Calculated properties

GeN (space group Pnnm) by r²SCAN => mass density 4.929 g/cc, mean nearest-neighbour distance 1.842 Å, lattice parameter a 4.947 Å, lattice parameter b 7.706 Å, c-axis lattice parameter 3.063 Å, average distance from Ge to its 3 nearest neighbors 1.849 Å
intermetallic YNiMnZn (space group R3m) by r²SCAN => mass density 6.189 g/cc, mean nearest-neighbour distance 2.561 Å, lattice parameter a 4.233 Å, c-axis lattice parameter 13.90 Å, mean distance d_avg of the 10 nearest atoms from the Mn site 2.752 Å
intermetallic Pd3CuAg2 (space group P-3m1) by r²SCAN => mass density 10.87 g/cc, mean nearest-neighbour distance 2.668 Å, lattice parameter a 4.408 Å, c-axis lattice parameter 5.433 Å, average distance from Cu to its 8 nearest neighbors 2.682 Å, average distance from Ag to its 8 nearest neighbors 2.718 Å
Hg3STe2 (space group Cmc2_1) by r²SCAN => mass density 7.676 g/cc, mean nearest-neighbour distance 2.664 Å, lattice parameter a 13.49 Å, lattice parameter b 7.739 Å, c-axis lattice parameter 7.369 Å, average distance from Te to its 4 nearest neighbors 2.842 Å
Ta2Mo2GeSi (space group P4mm) by r²SCAN => mass density 11.40 g/cc, mean nearest-neighbour distance 2.613 Å, lattice parameter a 3.693 Å, c-axis lattice parameter 6.993 Å, mean distance d_avg of the 8 nearest atoms from the Mo site 2.640 Å
intermetallic Zn4In3HgAl4 (space group I4mm) by r²SCAN => mass density 6.715 g/cc, mean nearest-neighbour distance 2.675 Å, lattice parameter a 5.679 Å, c-axis lattice parameter 14.02 Å, average distance from In to its 13 nearest neighbors 3.170 Å, average distance from Hg to its 13 nearest neighbors 3.176 Å
intermetallic ReIn (space group P6/mmm) by r²SCAN => mass density 12.25 g/cc, mean nearest-neighbour distance 2.768 Å, lattice parameter a 5.453 Å, c-axis lattice parameter 4.755 Å, mean distance d_avg of the 10 nearest atoms from the Re site 2.776 Å
intermetallic LiZrCu4 (space group F-43m) by r²SCAN => mass density 7.077 g/cc, mean nearest-neighbour distance 2.573 Å, lattice parameter a 6.915 Å, mean distance d_avg of the 16 nearest atoms from the Li site 2.897 Å
Hg2SeTe (space group Pmn2_1) by r²SCAN => mass density 7.784 g/cc, mean nearest-neighbour distance 2.718 Å, lattice parameter a 4.514 Å, lattice parameter b 9.031 Å, c-axis lattice parameter 6.361 Å, mean distance d_avg of the 4 nearest atoms from the Hg site 2.764 Å
In4P3As (space group P-43m) by r²SCAN => mass density 4.931 g/cc, mean nearest-neighbour distance 2.572 Å, lattice parameter a 5.955 Å, mean distance d_avg of the 4 nearest atoms from the As site 2.619 Å
Rb4HCl2Br (space group P2/m) by r²SCAN => mass density 2.836 g/cc, mean nearest-neighbour distance 3.268 Å, lattice parameter a 8.089 Å, lattice parameter b 4.673 Å, c-axis lattice parameter 8.106 Å, conventional unit-cell parameter β 109.4 °
GaInPAs (space group P3m1) by r²SCAN => mass density 4.972 g/cc, mean nearest-neighbour distance 2.437 Å, lattice parameter a 4.080 Å, c-axis lattice parameter 6.729 Å, mean distance d_avg of the 4 nearest atoms from the Ga site 2.459 Å
lead hafnium oxide (PbHfO3) (space group R-3) by r²SCAN => mass density 8.268 g/cc, mean nearest-neighbour distance 2.120 Å, lattice parameter a 5.498 Å, mean distance d_avg of the 6 nearest atoms from the Pb site 2.982 Å
intermetallic MoAu6Zn (space group P4/mmm) by r²SCAN => mass density 16.16 g/cc, mean nearest-neighbour distance 2.865 Å, lattice parameter a 4.163 Å, c-axis lattice parameter 7.963 Å, mean distance d_avg of the 12 nearest atoms from the Au site 2.902 Å
AlGe3C3N (space group Pm) by HSE06 => mass density 5.279 g/cc, mean nearest-neighbour distance 1.946 Å, lattice parameter a 5.235 Å, lattice parameter b 3.198 Å, c-axis lattice parameter 5.541 Å, conventional unit-cell parameter β 90.06 °
Y4Te3SeF4 (space group Cm) by r²SCAN => mass density 5.227 g/cc, mean nearest-neighbour distance 2.654 Å, lattice parameter a 19.36 Å, lattice parameter b 4.131 Å, c-axis lattice parameter 7.154 Å, conventional unit-cell parameter β 97.22 °
ScIn3Bi2O4 (space group Amm2) by r²SCAN => mass density 7.679 g/cc, mean nearest-neighbour distance 2.367 Å, lattice parameter a 5.302 Å, lattice parameter b 5.308 Å, c-axis lattice parameter 13.39 Å, average distance from Sc to its 4 nearest neighbors 2.044 Å
MgMn2O3 (space group Immm) by r²SCAN (remark: not the ground state) => mass density 4.820 g/cc, mean nearest-neighbour distance 2.157 Å, lattice parameter a 3.088 Å, lattice parameter b 4.366 Å, c-axis lattice parameter 9.312 Å, mean distance d_avg of the 4 nearest atoms from the Mn site 2.187 Å
Al6N2PAs3 (space group P3m1) by r²SCAN => mass density 3.428 g/cc, mean nearest-neighbour distance 2.173 Å, lattice parameter a 3.694 Å, c-axis lattice parameter 18.27 Å, average distance from the Al site to the atoms in its nearest-neighbour shell 2.277 Å
Ru4La2Si3GeN2 (space group Amm2) by r²SCAN => mass density 7.331 g/cc, mean nearest-neighbour distance 2.140 Å, lattice parameter a 5.814 Å, lattice parameter b 5.807 Å, c-axis lattice parameter 11.63 Å, average Si nearest-neighbor distance 1.738 Å
BaPdInSi2 (space group I4mm) by r²SCAN => mass density 6.117 g/cc, mean nearest-neighbour distance 2.730 Å, lattice parameter a 4.574 Å, c-axis lattice parameter 10.76 Å, mean distance d_avg of the 2 nearest atoms from the Si site 2.471 Å
Bi2O2Te (space group Fmmm) by PBEsol => mass density 9.645 g/cc, mean nearest-neighbour distance 2.549 Å, average distance from Te to its 20 nearest neighbors 3.646 Å
silver vanadium oxide (AgVO3) (space group Cm) by PBEsol => mass density 3.858 g/cc, mean nearest-neighbour distance 1.771 Å, lattice parameter a 11.65 Å, lattice parameter b 3.100 Å, c-axis lattice parameter 5.292 Å, conventional unit-cell parameter β 111.3 °; vs measured: AgVO3 (orthorhombic): density 5200 kg/m³
GaPO4 (space group I-4) by PBEsol => mass density 3.025 g/cc, mean nearest-neighbour distance 1.589 Å, lattice parameter a 4.934 Å, c-axis lattice parameter 7.428 Å, mean distance d_avg of the 4 nearest atoms from the P site 1.542 Å; vs measured: GaPO4 (α-quartz homeotype, P3121): density 3.57 g/cm³ (single crystal, 298 K)